DFT results

## Sn$_5$SSe$_2$Te$_2$ in R3m, rhombohedral
PET-OMat-S (machine-learned potential) results
remark: without LO-TO splitting
highest Γ-point phonon frequency: 195 1/cm

## TiAgB in Cmcm, orthorhombic, +2.4% isotropic strain within the (100) plane
r²SCAN results
remark: without LO-TO splitting
highest Γ-point phonon frequency: 774 1/cm

## Hf$_2$MoAg in P4/mmm, tetragonal
GGA-PBEsol results
remark: without LO-TO splitting
highest Γ-point phonon frequency: 200 1/cm

## PbCl$_2$ in P2$_1$/m, monoclinic, +0.5% isotropic strain within the (100) plane
GGA-PBEsol results
remark: without LO-TO splitting
highest Γ-point phonon frequency: 190 1/cm